First-principles data

orthorhombic CoSO₄ (Pmn2₁)
functional: r2SCAN+U
electrons per atom (filled shells, Co 3d): 7.2
band centre from the valence band top (filled shells, Co 3d): -2.60 eV
electrons per atom (filled shells, S 3p): 1.2
band centre from the valence band top (filled shells, S 3p): -6.93 eV
electrons per atom (filled shells, O 2p): 4.9
band centre from the valence band top (filled shells, O 2p): -3.75 eV

orthorhombic Cs₂TeOF₄ (Cmcm)
functional: r2SCAN
electrons per atom (filled shells, Cs 5p): 6.0
band centre from the valence band top (filled shells, Cs 5p): -5.77 eV
electrons per atom (filled shells, Te 5s): 1.4
band centre from the valence band top (filled shells, Te 5s): -7.07 eV
electrons per atom (filled shells, Te 5p): 1.7
band centre from the valence band top (filled shells, Te 5p): -3.53 eV

monoclinic Cs₃TmBi₂S₆ (C2/m)
functional: r2SCAN+rVV10
electrons per atom (filled shells, Cs 5p): 6.0
band centre from the valence band top (filled shells, Cs 5p): -8.31 eV
electrons per atom (filled shells, Tm 5d): 1.8
electrons per atom (filled shells, Bi 6s): 2.0
band centre from the valence band top (filled shells, Bi 6s): -9.54 eV
electrons per atom (filled shells, Bi 6p): 2.1

tetragonal Ta₄MnPt₅ (P4/mmm)
functional: r2SCAN
electrons per atom (filled shells, Ta 5d): 4.0
band centre from the Fermi level (filled shells, Ta 5d): -2.87 eV
electrons per atom (filled shells, Mn 3d): 5.5
band centre from the Fermi level (filled shells, Mn 3d): -3.45 eV
electrons per atom (filled shells, Pt 5d): 8.8
band centre from the Fermi level (filled shells, Pt 5d): -4.37 eV

Pu(HSO4)2(SO4) (P-1)
functional: r2SCAN+U
electrons per atom (filled shells, Pu 6d): 1.4
band centre from the valence band top (filled shells, Pu 6d): -5.29 eV
electrons per atom (filled shells, Pu 5f): 4.6
band centre from the valence band top (filled shells, Pu 5f): -2.00 eV
electrons per atom (filled shells, H 1s): 0.4
band centre from the valence band top (filled shells, H 1s): -8.43 eV

orthorhombic C₈H₁₈BrLiN₂O₄ (Fdd2)
functional: r2SCAN+rVV10
electrons per atom (filled shells, C 2p): 2.7
band centre from the valence band top (filled shells, C 2p): -5.42 eV
electrons per atom (filled shells, O 2p): 4.8
band centre from the valence band top (filled shells, O 2p): -3.24 eV
electrons per atom (filled shells, N 2p): 3.0
band centre from the valence band top (filled shells, N 2p): -6.78 eV

triclinic C₁₆H₁₁Cl₂CuN₃O₂ (P1̄)
functional: r2SCAN+rVV10
electrons per atom (filled shells, N 2p): 3.2
band centre from the valence band top (filled shells, N 2p): -5.51 eV
electrons per atom (filled shells, H 1s): 0.7
band centre from the valence band top (filled shells, H 1s): -5.74 eV
electrons per atom (filled shells, Cl 3p): 5.6
band centre from the valence band top (filled shells, Cl 3p): -1.53 eV

Pd8SiBi2 (C2/m)
functional: r2SCAN
electrons per atom (filled shells, Bi 6p): 3.2
band centre from the Fermi level (filled shells, Bi 6p): -4.13 eV

tetragonal Tm₂CdGe₂ (P4/mbm)
functional: r2SCAN
electrons per atom (filled shells, Ge 4p): 3.2
band centre from the Fermi level (filled shells, Ge 4p): -3.10 eV

Cs2Er2NpS6 (C2/m)
functional: r2SCAN+rVV10
electrons per atom (filled shells, S 3p): 4.8
band centre from the valence band top (filled shells, S 3p): -1.87 eV

monoclinic BaGe₂F₆ (C2/c)
functional: r2SCAN
electrons per atom (filled shells, F 2p): 5.6
band centre from the valence band top (filled shells, F 2p): -3.99 eV

orthorhombic Sc₃CuAl₃ (Imm2)
functional: r2SCAN
electrons per atom (filled shells, Sc 3d): 1.9
band centre from the Fermi level (filled shells, Sc 3d): -1.48 eV
electrons per atom (filled shells, Cu 3d): 9.7
band centre from the Fermi level (filled shells, Cu 3d): -3.35 eV
electrons per atom (filled shells, Al 3p): 2.6
band centre from the Fermi level (filled shells, Al 3p): -2.49 eV

Ba3MgIrO6 (R-3c)
functional: r2SCAN
electrons per atom (filled shells, Ba 5p): 5.8
band centre from the valence band top (filled shells, Ba 5p): -12.24 eV
electrons per atom (filled shells, Ir 5d): 6.7
band centre from the valence band top (filled shells, Ir 5d): -3.47 eV
electrons per atom (filled shells, O 2p): 5.2
band centre from the valence band top (filled shells, O 2p): -3.34 eV

tetragonal MnGeAsO (P4/nmm)
functional: r2SCAN+rVV10
electrons per atom (filled shells, As 4s): 1.8
band centre from the Fermi level (filled shells, As 4s): -10.26 eV
electrons per atom (filled shells, As 4p): 3.7
band centre from the Fermi level (filled shells, As 4p): -2.37 eV
electrons per atom (filled shells, O 2p): 4.9
band centre from the Fermi level (filled shells, O 2p): -4.80 eV

C7H11NO4 (P21)
functional: r2SCAN+rVV10
electrons per atom (filled shells, C 2p): 2.6
band centre from the valence band top (filled shells, C 2p): -5.06 eV
electrons per atom (filled shells, H 1s): 0.6
band centre from the valence band top (filled shells, H 1s): -5.32 eV
electrons per atom (filled shells, O 2p): 4.7
band centre from the valence band top (filled shells, O 2p): -3.42 eV

Ca2FePt2 (Immm)
functional: r2SCAN
electrons per atom (filled shells, Fe 3d): 6.6
band centre from the Fermi level (filled shells, Fe 3d): -3.09 eV
electrons per atom (filled shells, Pt 5d): 9.3
band centre from the Fermi level (filled shells, Pt 5d): -3.41 eV

Rb2KAlCl6 (Fm-3m)
functional: r2SCAN+rVV10
electrons per atom (filled shells, Rb 4p): 6.0
band centre from the valence band top (filled shells, Rb 4p): -8.91 eV
electrons per atom (filled shells, K 3p): 6.0
band centre from the valence band top (filled shells, K 3p): -11.21 eV
electrons per atom (filled shells, Al 3p): 1.6
electrons per atom (filled shells, Cl 3p): 5.6

Mg2Pd5 (C2/c)
functional: r2SCAN
electrons per atom (filled shells, Pd 4d): 9.5
band centre from the Fermi level (filled shells, Pd 4d): -2.56 eV

rhombohedral Rb₃K₃NiBr₈ (R3̄m)
functional: r2SCAN+U+rVV10
electrons per atom (filled shells, Br 4p): 5.7
band centre from the valence band top (filled shells, Br 4p): -0.87 eV

Sr2ZnWO6 (Fm-3m)
functional: r2SCAN
electrons per atom (filled shells, Zn 3d): 9.9
band centre from the valence band top (filled shells, Zn 3d): -3.98 eV
electrons per atom (filled shells, W 5d): 3.1
band centre from the valence band top (filled shells, W 5d): -4.56 eV
electrons per atom (filled shells, O 2p): 5.1
band centre from the valence band top (filled shells, O 2p): -2.43 eV

La3Rh4Ge2 (C2/m)
functional: r2SCAN
electrons per atom (filled shells, Ge 4s): 1.3
band centre from the Fermi level (filled shells, Ge 4s): -9.16 eV
electrons per atom (filled shells, Ge 4p): 2.7
band centre from the Fermi level (filled shells, Ge 4p): -3.16 eV

hexagonal Nb₃VTe₆ (P6₃22)
functional: r2SCAN+rVV10
electrons per atom (filled shells, Te 5p): 4.2
band centre from the Fermi level (filled shells, Te 5p): -3.67 eV

tetragonal Ba₂CuZn₄Ga₃ (P4̄m2)
functional: r2SCAN
electrons per atom (filled shells, Ga 4s): 1.6
band centre from the Fermi level (filled shells, Ga 4s): -6.02 eV
electrons per atom (filled shells, Ga 4p): 3.3
band centre from the Fermi level (filled shells, Ga 4p): -2.06 eV

cubic Ni₆Sn₂B (Fm3̄m)
functional: r2SCAN
electrons per atom (filled shells, Ni 3d): 8.9
band centre from the Fermi level (filled shells, Ni 3d): -2.18 eV
electrons per atom (filled shells, Sn 5s): 1.4
band centre from the Fermi level (filled shells, Sn 5s): -8.69 eV
electrons per atom (filled shells, Sn 5p): 2.9
band centre from the Fermi level (filled shells, Sn 5p): -4.53 eV

orthorhombic Rb₂Au₃Tl (Pmma)
functional: r2SCAN
electrons per atom (filled shells, Tl 6p): 2.2
band centre from the Fermi level (filled shells, Tl 6p): -2.13 eV

PbH2F6 (C2/c)
functional: r2SCAN+rVV10
electrons per atom (filled shells, F 2p): 5.5
band centre from the valence band top (filled shells, F 2p): -1.44 eV

monoclinic Pb₁₃O₁₀Br₆ (C2/c)
functional: r2SCAN
electrons per atom (filled shells, Br 4p): 5.4
band centre from the valence band top (filled shells, Br 4p): -2.09 eV

tetragonal LaRu₂Al₂B (P4/mmm)
functional: r2SCAN
electrons per atom (filled shells, La 5d): 2.2
band centre from the Fermi level (filled shells, La 5d): -2.54 eV
electrons per atom (filled shells, La 4f): 0.2
band centre from the Fermi level (filled shells, La 4f): -1.66 eV
electrons per atom (filled shells, Ru 4d): 7.4
band centre from the Fermi level (filled shells, Ru 4d): -2.73 eV

orthorhombic Ta₄Ir₅Al (Pmmm)
functional: r2SCAN
electrons per atom (filled shells, Ta 5d): 3.9
band centre from the Fermi level (filled shells, Ta 5d): -3.15 eV
electrons per atom (filled shells, Ir 5d): 7.9
band centre from the Fermi level (filled shells, Ir 5d): -3.49 eV
electrons per atom (filled shells, Al 3p): 2.3
band centre from the Fermi level (filled shells, Al 3p): -4.50 eV

monoclinic Sc₆IrZn₃ (P2₁/m)
functional: r2SCAN
electrons per atom (filled shells, Sc 3d): 2.0
band centre from the Fermi level (filled shells, Sc 3d): -1.65 eV
electrons per atom (filled shells, Ir 5d): 8.1
band centre from the Fermi level (filled shells, Ir 5d): -3.16 eV
electrons per atom (filled shells, Zn 3d): 9.9
band centre from the Fermi level (filled shells, Zn 3d): -7.20 eV

Ca2Pd2Ga (Immm)
functional: r2SCAN
electrons per atom (filled shells, Pd 4d): 9.5
band centre from the Fermi level (filled shells, Pd 4d): -3.23 eV
electrons per atom (filled shells, Ga 4s): 1.5
band centre from the Fermi level (filled shells, Ga 4s): -6.32 eV
electrons per atom (filled shells, Ga 4p): 2.6
band centre from the Fermi level (filled shells, Ga 4p): -2.49 eV

trigonal KUVCl₆ (P3̄1c)
functional: r2SCAN+U+rVV10
electrons per atom (filled shells, K 3p): 5.9
band centre from the valence band top (filled shells, K 3p): -14.53 eV
electrons per atom (filled shells, U 6d): 1.3
band centre from the valence band top (filled shells, U 6d): -5.38 eV
electrons per atom (filled shells, U 5f): 3.3
band centre from the valence band top (filled shells, U 5f): -0.09 eV